Computed values

- Cd4OS3 in Pmn2_1, #31, uniaxial strain ∥ [100]: -1.5%: PBEsol+D3 calculated band gap 0.64 eV